## reaction Ru(acac)3* → Ru(CH3C(O)CHC(CH2)O)(acac)2* + H* on Ru(0001) precovered with 12.6 Si per nm², 1.59 nm² cell, acac: acetylacetonate
harmonic transition-state theory on RPBE//rev-vdW-DF2 results
remark: the surface itself rearranges; an adsorbed state may be short-lived; the layer has a lower arrangement that the search missed; the barrier may be far too high, as the path may not begin at the reactant's lowest pose; the layer rearranges into a lower form than its reference; the search may have missed a lower arrangement of the layer; only an estimate, as no saddle converged; may be too fast, as any rise to the separated fragments isn't counted; the reactant is unbound in this method, so this means little
log10 of the forward rate constant in s⁻¹ (200 °C): -3.2
log10 of the forward rate constant in s⁻¹ (300 °C): -0.7
log10 of the forward rate constant in s⁻¹ (400 °C): 1.0

## SiH2SiH2_ad → 2 SiH2_ad on Mo(111)
harmonic transition-state theory on r²SCAN+rVV10//rev-vdW-DF2 results
remark: the same calculation in rev-vdW-DF2 missed its lab check on barriers; the barrier may be too low, as DFT didn't follow the whole path; the saddle is mainly another motion than the bond's breaking
log10 of the forward rate constant in s⁻¹ (200 °C): 5.9
log10 of the forward rate constant in s⁻¹ (300 °C): 7.2
log10 of the forward rate constant in s⁻¹ (400 °C): 8.1
log10 of the backward rate constant in s⁻¹ (300 °C, per site at unit coverages): -7.2